First-principles data

- perovskite CsCaH3 in Pm-3m, cubic: r2SCANh formation energy per atom -0.52 eV/atom
- kesterite Ag2ZnSiSe4: r²SCAN formation energy per atom -0.47 eV/atom